First-principles data

At the hybrid DFT (HSE06) level, N2SiTi3 (space group P6_3/mmc) shows a calculated band gap of 0.00 eV.

According to DFT (r2SCAN), Ti10Si3Sb3 (space group P-62m) has a nearest neighbours (Ti–Ti) of 2.49 Å, a nearest neighbours (Ti–Si) of 2.61 Å and a nearest neighbours (Ti–Sb) of 2.69 Å.

According to DFT (r2SCAN), C5H12Br3Cu2N (space group P-1) has a r2SCAN gap without the coupling of 2.46 eV.

At the r²SCAN+rVV10 level, AgGaSeTe (space group Cc) shows an electron density of states mass of 0.093 m_e, an effective density of conduction states at 300 K of 7.1e+17 per cm³, a distance to the next conduction band of 1.48 eV, a hole mass of 0.39 m_e, a hole density of states mass of 0.45 m_e and an effective density of valence states at 300 K of 7.5e+18 per cm³.

At the r²SCAN shifted to the HSE06 gap level, Ba4Ir3LaO12 (space group C2/m) shows a refractive index at long wavelengths of 2.88, an electronic permittivity of 8.30, a refractive index at 589 nm of 2.36, a birefringence at long wavelengths of 0.710, a birefringence at 589 nm of 2.335 and an onset of direct absorption at 1 per μm of 1.35 eV.

According to r²SCAN+U, Mn2Na2O3 (space group P4_32_12) has a distance to the next valence band of its spin of 0.00 eV.

At the DFT (r2SCAN) level, Na3O4Ru (space group C2/m) shows a volume of 11.7 Å³/atom.

According to DFT (r2SCAN), AlHfScZn (space group P4mm) has a unscreened plasma energy of free electrons of 2.56 eV, a least unscreened plasma energy over polarisations of 2.00 eV, a lowest plasmon of 15.29 eV, a sunlight absorbed by an opaque piece of 44 %, a daylight through a 10 nm film of 19 % and a width of hyperbolic range of 0.00 eV.

According to DFT (r2SCAN), In2Ni9V (space group P4/mmm) has a mean Bader basin volume (V) of 9.1 Å³, a mean Bader basin volume (Ni) of 11.9 Å³ and a mean Bader basin volume (In) of 14.0 Å³.

At the r²SCAN+U level, Li2Co(CO3)2 (space group P21/c) shows a Neel temperature of 7.8 K, a mean field temperature of 13 K, a Curie Weiss temperature of -11 K, a magnon bandwidth of 2.3 meV, a fastest magnon speed of 1.2 km/s and a slowest magnon speed of 0.39 km/s.

According to DFT (r2SCAN), Ca2In3Ir (space group P6_3/mmc) has a mean interband ε2 from 800 to 2500 nm of 23.

According to DFT (r2SCAN), Ag2S2Se2SiSr (space group C2) has a shear modulus of 17.0 GPa, a Young's modulus of 45.2 GPa, a Poisson ratio of 0.33, a density of 4.87 g/cm³, a hydrostatic bulk modulus of 40.8 GPa and a universal anisotropy index of 0.63.

According to DFT (r2SCAN), B2GdRh3 (space group P6/mmm) has a resistivity times mean free path along worst axis of 24.7 ×10⁻¹⁶ Ω m² and a spin polarisation of current of 3 %.

At the DFT (r2SCAN) level, Al7Sr (space group Fm-3m) shows a field gradient Vzz (Sr) of 0.00 ×10²¹ V/m².

At the r²SCAN+rVV10 level, Na2PrSmSe4 (space group P2/m) shows a formation energy of -1.96 eV/atom.

At the hybrid DFT (HSE06) level, C14H10N4O6Zn (space group P-1) shows a calculated band gap of 4.04 eV.